DFT results

Within r2SCAN, a (0 4 1)-oriented Y₃Pt₂Ge₃ surface (Cmcm) is found to have a work function of 3.3 eV.
Within r2SCAN with the RPA's correction, a neutral vacant N site (Va_N) in Li₆HfZr₂N₆ (P-31m) is found to have an energy of a vacancy of N with the RPA's correction of 4.48 eV.
WMo₃₅N₁₉ (Cm) was studied in r2SCAN, where its states at Fermi level equals 0.439 per eV per atom.
Within r2SCAN+U, LiMn₂FeO₆ (C2/m) (remark: the magnetic order is undecided) is found to have a net magnetic moment of 0.1 μB per atom.
Within r2SCAN, Cu₂MgSiO₄ (Pmn2₁) is found to have a formation energy of -1.9 eV per atom.
Within r2SCAN+rVV10, RbAlTiO4 (I-4) is found to have a formation energy of -3.1 eV per atom.
Within r2SCAN, the H interstitial (Hᵢ) in Os₂B₃ (P6₃/mmc) is found to have a binding energy of one added H atom of -1.81 eV, a volume that one added H atom takes up of 3.8 Å³ and a change of the cell's net moment with one H atom added of 0.00 μB.
Li₂MgGeSe₄ (Pmn2₁) was studied in r2SCAN+rVV10, where its net magnetic moment equals 0.0 μB per atom.